First-principles data

Task: estimate the PET-OMat-S (machine-learned potential) result for the (100) surface of ZrTaCoSi2 (I-4m2) (5.7 Å film).
Answer: γ_surf 1.86 J/m2

Q: What does optB86b-vdW give for the niobium vanadium carbide NbVC (P3m1)?
A: The near-Fermi-level density of states (DOS, window half-width ≈ 0.4 eV) is 0.634 states/eV per atom.

Q: What does HSE06 give for the (11-20) Ga5PAs3Sb surface (R3m) (slab thickness = 6.1 Å)?
A: The calculated band gap is 0.82 eV.

Task: estimate the r2SCAN result for the (101) surface of strontium bismuth fluoride Sr2BiF2 (I4/mmm) (slab thickness = 15.5 Å) (remark: doubtful).
Answer: work function φ 1.97 eV

Q: What does vdW-DF-C09 give for the (10-11) surface of Ga2Al3 (R-3m) (5.0 Å film)?
A: The work function φ is 3.84 eV.

Q: What does PBEsol give for the (110) surface of Y2NiZn (P4/mmm) (9.7 Å film)?
A: The calculated band gap is 0.00 eV.

Task: estimate the r2SCAN result for the (11-20) surface of Be2Hf intermetallic (P6/mmm) (slab thickness = 7.5 Å).
Answer: work function φ 4.38 eV

Task: estimate the HSE06 result for AgCu5 intermetallic (Cmmm).
Answer: calculated band gap 0.00 eV